Computed values

| crystal | case | functional | remark | 0 K thermochemical threshold energy [eV] |
|---|---|---|---|---|
| the gas-phase dissociative electron attachment e⁻ + Ta(NtBu)(OH)2 → Ta(OH)2⁻ + NtBu | - | r2SCAN-D4//ωB97X-D3(BJ) | not checked against measurements | 5.45 |
| gas-phase dissociative electron attachment e⁻ + GeMe3(vinyl) → GeMe3 + C2H3⁻ | - | CCSD(T)//ωB97X-D3(BJ) | not checked against measurements | 3.18 |
| the gas-phase dissociative ionization e⁻ + HfCp(NMe2) → HfCp + NMe2⁺ + 2 e⁻ | - | ωB97M-V//ωB97X-D3(BJ) | not checked against measurements; spin-contaminated; a ground state's spin is unsure; the ion is taken intact, though it has a lower isomer | 12.67 |
| the gas-phase ion-pair formation e⁻ + InHMeCl → InMeCl⁺ + H⁻ + e⁻ | - | r2SCAN-D4//ωB97X-D3(BJ) | not checked against measurements | 9.12 |
| gas-phase dissociative electron attachment e⁻ + GaCl2(Me-amd) → GaCl(Me-amd)⁻ + Cl | Me-amd: N,N'-dimethylacetamidinato | B2GP-PLYP-D3(BJ)//ωB97X-D3(BJ) | not checked against measurements | 2.76 |
| the gas-phase dissociative electron attachment e⁻ + PtO2 → PtO⁻ + O | - | CCSD(T)//ωB97X-D3(BJ) | not checked against measurements; some of this molecule's thresholds have a large triples correction | 3.00 |
| dissociative ionization of gas-phase CoCl₂Br by electron impact to give CoCl₂⁺ + Br + 2e⁻ | - | CCSD(T)//ωB97X-D3(BJ) | not checked against measurements; some of this molecule's thresholds have a large triples correction | 11.89 |
| the gas-phase dissociative electron attachment e⁻ + PtOF → PtF + O⁻ | - | B2GP-PLYP-D3(BJ)//ωB97X-D3(BJ) | not checked against measurements; a ground state's spin is unsure | 2.96 |
| the gas-phase ion-pair formation e⁻ + ZnEt(NMe2) → ZnEt⁺ + NMe2⁻ + e⁻ | - | r2SCAN-D4//ωB97X-D3(BJ) | not checked against measurements | 9.38 |
| dissociative ionization of gas-phase CF₃Cl by electron impact to give CF₂Cl⁺ + F + 2e⁻ | - | ωB97M-V//ωB97X-D3(BJ) | - | 13.67 |
| dissociative electron attachment to gas-phase CF₃I yielding F⁻ and CF₂I | - | ωB97M-V//ωB97X-D3(BJ) | not checked against measurements | 1.84 |
| the gas-phase dissociative ionization e⁻ + Ta(NtBu)F → Ta(NtBu) + F⁺ + 2 e⁻ | - | B2GP-PLYP-D3(BJ)//ωB97X-D3(BJ) | not checked against measurements | 23.44 |
| appearance of Cl⁺ from gaseous TaF₂Cl₃ under electron impact (co-products: TaF₂Cl₂ + 2 e⁻) | - | r2SCAN-D4//ωB97X-D3(BJ) | not checked against measurements | 17.18 |
| gas-phase dissociative electron attachment e⁻ + BMe2Et → BMe2⁻ + C2H5 | - | PBE0-D3(BJ)//ωB97X-D3(BJ) | not checked against measurements | 4.21 |
| H⁺ + Cr + 2e⁻ channel in the electron ionization of gas-phase CrH | - | B2GP-PLYP-D3(BJ)//ωB97X-D3(BJ) | not checked against measurements | 15.70 |
| dissociative electron attachment to gas-phase IrO₂H yielding O⁻ and Ir(O)H | - | PBE0-D3(BJ)//ωB97X-D3(BJ) | not checked against measurements | 4.33 |
| the gas-phase dissociative ionization e⁻ + Ru(CO)(PF3) → Ru(CO)⁺ + PF3 + 2 e⁻ | - | r2SCAN-D4//ωB97X-D3(BJ) | not checked against measurements; a ground state's spin is unsure | 9.63 |
| gas-phase electron-impact dissociative ionization ZrCl₃(OSiH₃) + e⁻ → SiH₃O⁺ (rearranged) + ZrCl₃ + 2e⁻ | - | B2GP-PLYP-D3(BJ)//ωB97X-D3(BJ) | not checked against measurements | 11.96 |
| ion-pair production in the gas phase (e + GaF₂(NH₂) → GaF(NH₂)⁺ + F⁻ + e) | - | ωB97M-V//ωB97X-D3(BJ) | not checked against measurements | 9.89 |
| the gas-phase dissociative electron attachment e⁻ + TaCl(OMe) → TaCl⁻ + OCH3 | - | ωB97M-V//ωB97X-D3(BJ) | not checked against measurements; a ground state's spin is unsure; spin-contaminated | 4.23 |
| dissociative electron attachment to gas-phase YCl₂I yielding YCl₂⁻ + I | - | CCSD(T)//ωB97X-D3(BJ) | not checked against measurements | 2.18 |
| gas-phase dissociative ionization e⁻ + RuMe(CO) → RuMe⁺ + CO + 2 e⁻ | - | ωB97M-V//ωB97X-D3(BJ) | not checked against measurements; a ground state's spin is unsure | 9.35 |
| gas-phase ion-pair formation e⁻ + (SiMeCl2)2 → CH3SiClSiCl2CH3⁺ (rearranged) + Cl⁻ + e⁻ | parent molecule: 1,1,2,2-tetrachloro-1,2-dimethyldisilane | CCSD(T)//ωB97X-D3(BJ) | not checked against measurements | 8.02 |
| gas-phase dissociative electron attachment e⁻ + ScCl2(NEtMe) → ScCl2 + NEtMe⁻ | - | r2SCAN-D4//ωB97X-D3(BJ) | not checked against measurements | 3.28 |
| gas-phase dissociative ionization e⁻ + ZrCp2Me2 → ZrCpMe2 + Cp⁺ + 2 e⁻ | - | B2GP-PLYP-D3(BJ)//ωB97X-D3(BJ) | not checked against measurements | 12.74 |
| reaction C₂N₂(g) + e⁻ → CN⁺(g) + CN⁻(g) + e⁻ | parent molecule: cyanogen | r2SCAN-D4//ωB97X-D3(BJ) | not checked against measurements | 16.08 |
| dissociative ionization of gas-phase NFBr by electron impact to give NF⁺ + Br + 2e⁻ | - | ωB97M-V//ωB97X-D3(BJ) | not checked against measurements | 13.61 |
| dissociative electron attachment to gas-phase NbH₂ yielding H⁻ and NbH | - | CCSD(T)//ωB97X-D3(BJ) | not checked against measurements | 2.00 |
| ionizing electron–AlCl₃(NH₃) collision producing AlCl₃ + NH₃⁺ + 2e in the gas phase | - | r2SCAN-D4//ωB97X-D3(BJ) | not checked against measurements | 11.53 |
| gas-phase dissociative ionization e⁻ + Ni(OH)(acac) → Ni(OH) + acac⁺ (rearranged) + 2 e⁻ | acac: acetylacetonato | r2SCAN-D4//ωB97X-D3(BJ) | not checked against measurements | 12.82 |
| gas-phase dissociative electron attachment e⁻ + MoMeCl4 → MoMeCl3 + Cl⁻ | - | ωB97M-V//ωB97X-D3(BJ) | not checked against measurements | -1.59 |
| gas-phase dissociative electron attachment e⁻ + iPr-amd → (CH3)2CHNC(CH3)N + iPr⁻ | parent molecule: the neutral radical of the N,N'-diisopropylacetamidinato ligand | ωB97M-V//ωB97X-D3(BJ) | not checked against measurements | 3.43 |